Computed values

compound  symmetry  method  electron band mass [m_e]
RbK2TcO4  I-42m  r²SCAN  2.10
Bi<sub>2</sub>OS<sub>2</sub>  Cmc2<sub>1</sub>  r²SCAN  0.50
C2H6MnO6S  Fddd  r2SCAN+U+rVV10  2.20
Cu<sub>2</sub>BaTe<sub>2</sub>  Pnma  r2SCAN+rVV10  0.53
FeGeB<sub>2</sub>O<sub>6</sub>  P-1  r2SCAN+U  5.90
C<sub>12</sub>H<sub>30</sub>I<sub>4</sub>N<sub>2</sub>  C2/m  r2SCAN+rVV10  8.80
V<sub>2</sub>O<sub>3</sub>F  Amm2  r2SCAN+U  1.70
PuLaH<sub>2</sub>I<sub>4</sub>  P-6m2  r2SCAN+rVV10  10.00
PrBa<sub>2</sub>SbO<sub>6</sub>  Fm-3m  r²SCAN  0.40
AlGaO<sub>3</sub>  R32  r²SCAN  0.35
Ac3CuAl2O9  P-3m1  r²SCAN  1.90
TiMgSiO<sub>5</sub>  Cc  r²SCAN  3.10
Hg2SnBr6  P-1  r2SCAN+rVV10  1.10
Ge<sub>2</sub>SiSe<sub>4</sub>  P2<sub>1</sub>/c  r2SCAN+rVV10  0.59
BiNaRb<sub>2</sub>F<sub>6</sub>  Fm-3m  r²SCAN  1.80
C<sub>4</sub>H<sub>12</sub>AlLi  P2<sub>1</sub>/c  r2SCAN+rVV10  0.57
Y<sub>3</sub>BaF<sub>11</sub>  Pmma  r²SCAN  0.69
SrRb<sub>2</sub>CsBr<sub>5</sub>  Immm  r2SCAN+rVV10  0.42
PbNi<sub>3</sub>P<sub>4</sub>O<sub>14</sub>  P2<sub>1</sub>/c  r2SCAN+U  40.00
Ba<sub>3</sub>Ge<sub>6</sub>O<sub>12</sub>N<sub>2</sub>  P-3  r²SCAN  0.42
C<sub>12</sub>H<sub>8</sub>CdI<sub>2</sub>N<sub>4</sub>O  P2<sub>1</sub>  r2SCAN+rVV10  3.90
Tl4HgPu3O12  Im-3m  r²SCAN  0.79
Cr<sub>2</sub>CaK<sub>3</sub>O<sub>8</sub>H  C2/m  r2SCAN+U  11.00
AmNpRa<sub>2</sub>O<sub>6</sub>  Fm-3m  r²SCAN  7.40